| Formula | Symmetry | System | Functional | Remark | Result |
|---|---|---|---|---|---|
| zinc-blende GaAs | F-43m | Si on Ga's site next to a vacancy of As, net spin 0 μB at charge +2 and 1 μB at charge +1, in a metastable form at charge +2 | HSE06 | one charge is never the lowest (negative U); the pair isn't bound at some charges; one vibration describes it poorly; such barriers missed their lab check, and real ones can be far lower | classical barrier for hole capture at charge state +1 (configuration-coordinate diagram) 0.05 eV |
| gaseous cod | - | cod: 1,5-cyclooctadiene | PBE0-D3(BJ) | - | minimum C–H bond length 1.090 angstrom; d_max(C-H) 1.10 angstrom; d_min(C-C) 1.330 angstrom; longest C-C bond length 1.53 angstrom |
| amorphous Al2O3 with 7.2 OH per nm² | - | Mo(CO)6 adsorbed on a full inhibitor layer of (dimethylamino)trimethylsilane (bound by SiMe3(NMe2) + H* → SiC3H9* + C2H7N; 2.7 per nm²), less one molecule per cell,, 1.11 nm² cell | r2SCAN+rVV10 | not checked against measurements; one patch of a glass that a learned potential made; the slab has a lower form | E_ads of the molecule (negative = bound) -0.69 eV |
| reaction Ru(acac)2(CO)2* + O* → Ru(CH3C(O)CHC(CH2)O)(acac)(CO)2* + OH* on Ru(10-15) | - | acac: acetylacetonate | rev-vdW-DF2 | a lower path, on which other bonds change too, may exist | transition-state C–H bond length for the bond being broken 1.41 angstrom; H–O distance in the transition state, forming bond 1.34 angstrom; magnitude of the imaginary vibrational wavenumber at the saddle point, slab kept rigid 1558 cm⁻¹; net QTAIM charge on the adsorbate in the transition state -2.19 e; E_ZPE(TS) − E_ZPE(IS) -0.17 eV |
| amorphous InGaZnO4 | - | Zn atom (bonded to 4 O; to 5 O without the defect; 2.58 Å from the defect) at an O vacancy (charge +2; the missing O was bonded to 1 In and 3 Zn; nearest metals Zn at 2.0 Å, Zn at 2.1 Å, In at 2.3 Å, Zn at 2.6 Å and In at 3.2 Å) | LAK on r2SCAN geometries | such values missed their lab check; a learned potential made the glass | ⁶⁷Zn NQCC (C_Q) -15.3 MHz |
| Rh(CH2CHCH2)(CO)2* + O* → Rh(CO)2* + CH2CHCH2O* on Rh(111) | - | - | harmonic transition-state theory on r2SCAN+rVV10//rev-vdW-DF2 | the same calculation in rev-vdW-DF2 missed its lab check on barriers; the saddle is only one stage's, and another may be higher; DFT didn't follow the whole path; the slab's lower magnetic state isn't used | log10 of the forward rate constant in site⁻¹ s⁻¹ at 200 °C and unit coverages -4.9; log10 of the forward rate constant in site⁻¹ s⁻¹ at 300 °C and unit coverages -1.7; log10 of the forward rate constant in site⁻¹ s⁻¹ at 400 °C and unit coverages 0.5; log10 k_b (s⁻¹ per site, unit coverages) at 300 °C 3.3 |
| (NH2 + H)/Si(100)-(2×1) (one pair per dimer, all NH2 on one side of the row) | - | surface N atom (bonded to H and Si, and to Hf of the adsorbate; level with the adsorbate-free surface's top heavy atom) beside the adsorbed product of the step N-H* + HfCl4 → N-HfCl3* + HCl, coverage 0.85 × 10¹⁴ cm⁻² | r2SCAN ΔSCF on r2SCAN+rVV10 geometries | its lab check passed, but had no case like this; the product may have lower forms | N 1s XPS peak position on a binding-energy scale zeroed at the adsorbate-free surface's vacuum level and calibrated with one measured line 401.26 eV |
| hexagonal WC | #187 | free-standing 0.85 nm diameter [2-1-10] nanowire, 16 atoms per unit cell, composition W8C8 | PBEsol on rescaled r2SCAN geometries | functionals differ widely on its moments; its moments gain little, and may vanish with more k-points | DOS at E_F 0.558 states/(eV atom) |
| individual K atom on a free-standing 1H-WS2 membrane with a hole of one W atom and the six S atoms bonded to it | - | - | r2SCAN+rVV10 | this method missed its lab check; the empty opening is metastable | binding energy at the most stable site, relative to the free atom (positive = bound) 3.53 eV; E_TS − E_free atom for penetration through the sheet -2.12 eV; E_f at the lowest-energy site (μ_K = bulk K) -2.61 eV; formation energy of the pass-through transition state, referenced to bulk K -1.20 eV; energy at the most stable site relative to an adatom on the pristine sheet -2.05 eV; energy relative to an adatom on the pristine sheet at the transition state for passing through -0.64 eV |
| gaseous BMe2(OEt) | - | name: ethoxydimethylborane | binary-encounter-Bethe (BEB) theory on Hartree-Fock orbitals with an ωB97M-V threshold | not checked against measurements | rate coefficient for ionization by electron impact (Maxwell–Boltzmann distribution, k_BT_e = 2 eV) 1.7e-16 m³/s; rate coefficient for ionization by electron impact (Maxwell–Boltzmann distribution, k_BT_e = 3 eV) 1.7e-15 m³/s; rate coefficient for ionization by electron impact (Maxwell–Boltzmann distribution, k_BT_e = 5 eV) 1.4e-14 m³/s; rate coefficient for ionization by electron impact (Maxwell–Boltzmann distribution, k_BT_e = 10 eV) 8.6e-14 m³/s |
| gas-phase DEA reaction MoF4Cl2 + e⁻ → MoF4Cl⁻ + Cl | - | - | PBE0-D3(BJ)//ωB97X-D3(BJ) | not checked against measurements | thermochemical reaction threshold ΔE(0 K) -1.70 eV |
| clean Si0.5Ge0.5(001)-2×1 | - | band of the Si-H stretch of SiH bonded to two Cl and Si (one mode per cell) at the reacting site after the step SiH2Cl2(g) → SiHCl2* + H* (at the two atoms of one dimer (bare Si and bare Si)), 2.5 nm² surface cell | PBEsol | the product may have lower forms | harmonic vibrational frequency 2145 cm⁻¹ |
| HCN(ads) → CH(ads) + N(ads) on Si-terminated Mo3Si(110) | - | - | harmonic transition-state theory on r2SCAN+rVV10//rev-vdW-DF2 | the same calculation in rev-vdW-DF2 missed its lab check on barriers | log10 of the forward rate constant in s⁻¹ at 200 °C 3.4; log10 of the forward rate constant in s⁻¹ at 300 °C 5.1; log10 of the forward rate constant in s⁻¹ at 400 °C 6.4; log10 k_b (s⁻¹ per site, unit coverages) at 300 °C 5.6; reactive sticking coefficient at 300 °C (log10) 0.0 |
| CH3CCH3/Al3Ti(110) (Al-terminated) | - | - | RPBE//rev-vdW-DF2 | the same calculation in rev-vdW-DF2 missed its lab check | ΔE_f [CH4(g)/H2(g) reference] 3.24 eV |
| H-free amorphous silicon oxycarbide with 9 at.% C (Si42C10O64 model) | - | reaction Si-O + H2 → Si-H + H-O of one molecule with one Si-O bond, in the pre-reaction complex at one 1.7 Å bond selected for its low-energy transition state, attacked Si coordinated to 3 O and 1 C, leaving O to 2 Si at 125° to that bond | r2SCAN+rVV10 | the glass is a bond-switching model | Bader charge on the attacked Si atom 3.09 e; net atomic charge of the leaving O from Bader analysis -1.62 e; AIM charge on the attacking hydrogen atom from the reactant molecule 0.00 e; Bader charge q(H) of the transferred atom 0.00 e |
| subsurface interstitial N under the Al-terminated Al3Ta(110) surface | - | 1.4 N atoms/nm², most stable site 2.15 to 4.3 Å deep | rev-vdW-DF2 | - | vertical position of N above the clean surface's outermost atoms -3.91 angstrom; distance between N and the closest Al atom 1.98 angstrom; distance between N and the closest Ta atom 2.09 angstrom; Bader charge on N -2.52 e |